First-principles data

| Crystal | Space group | Case | Theory | Result |
|---|---|---|---|---|
| ErHf3Ru4 | Im-3m | (211)-oriented surface | r²SCAN | specific surface energy 2.56 J/m^2 |
| magnesium cobaltite | Pnma | - | Boltzmann equation in r2SCAN | Wigner coherence term as a fraction of the total lattice thermal conductivity at 300 K (r2SCAN, Boltzmann transport) 4.58 %; lattice thermal conductivity anisotropy ratio κ_max/κ_min at 300 K (BTE, r2SCAN) 3.89; 300 K lattice thermal conductivity (LTC) in the lowest-κ direction from r2SCAN Boltzmann transport calculations 6.70 W m⁻¹ K⁻¹; average phonon linewidth-to-frequency ratio at 300 K from the Boltzmann transport equation with r2SCAN 1.17 %; average lattice thermal conductivity at 300 K from the Boltzmann transport equation with r2SCAN 14.10 W m⁻¹ K⁻¹ |